Ag3VO4 (space group C2/c), -2.25% biaxial strain in the (001) plane / r2SCAN (remark: doubtful: two programs disagree under PBEsol) / longest Ag–neighbour distance in the first coordination sphere 2.435 Å